Q: What does optB88-vdW//rev-vdW-DF2 give for CHOH* → HCO* + H* on Rh(100) (remark: not checked against measurements)?
A: The reaction energy at infinite separation of the adsorbed species is -0.67 eV.

Q: What does RPBE//rev-vdW-DF2 give for cyclo[C(CH3)(SiH)CHCHCHCH]* → (MeCp)* + SiH* on the Si-terminated HfSi(210) surface (axes b < c < a) (remark: not checked against measurements)?
A: The reaction energy at infinite separation of the adsorbed species is -0.45 eV.